Simulation summary

As6 Re3 Sn1 in Fmm2, no. 42, element: Sn by a learned potential, harmonic, on a structure that the potential relaxed and DFT didn't -> minimum optical mode frequency at Γ from a machine-learning force field (MLFF, imaginary modes negative) 83 cm⁻¹, highest Γ-point phonon frequency without LO-TO splitting (machine-learning potential) 278 cm⁻¹, lowest phonon frequency at cell-doubling wavevectors from a machine-learning potential (negative if imaginary) 72 cm⁻¹, most negative phonon frequency (MLIP, 0 if no imaginary modes) 0 cm⁻¹, highest phonon wavenumber calculated with a machine-learning force field 286 cm⁻¹, average phonon frequency from a machine-learning interatomic potential 190 cm⁻¹
LiGe in Cmcm by DFT-r2SCAN -> magnetization M 0.0 μB/atom
Pd1 Se1 Te1 in P3m1, no. 156 by DFT-r2SCAN -> unscreened plasma frequency ω_p from the r²SCAN functional 4.74 eV, r2SCAN resistivity of a square wire of width 8 nm at 300 K 43.9 μΩ·cm, phonon contribution to the resistivity at 77 K (Ziman formula, r2SCAN meta-GGA) 5.13 μΩ·cm, phonon-limited temperature coefficient of resistivity α (r2SCAN, 300 K) 0.35 % per K, r2SCAN Drude scattering time τ at 300 K 8.2 fs, resistivity anisotropy ρ_max/ρ_min 1.20
Br1 Cl2 Cs1 Sc1 in Cmcm, no. 63 by r2SCAN+rVV10 -> plasma energy (minimum over polarisation directions) 0.70 eV, solar absorptance of a flat surface 78 %, −Re(ε)/Im(ε) at a wavelength of 633 nm 0.00, R(633 nm) 9 %
half-Heusler LiInGe, (110) face by PET-MAD -> adsorption energy of intact H2O from a machine-learned potential, with geometries optimized by the same potential -0.80 eV
Al1 Ga3 Mg2 Ni2 in Cm, no. 8 by DFT-r2SCAN -> volume 15 A^3/atom
zinc tetracyanoplatinate in P-42m, no. 111 by DFT-HSE06 -> calculated smallest direct gap 3.46 eV
Ga8 La1 Pd2 Ru6 in I4/mmm, no. 139 by a learned potential, at 300 K with vibrations, on a structure that the potential relaxed and DFT didn't -> vibrationally corrected equilibrium volume at 300 K (machine learning interatomic potential) 15.41 A^3/atom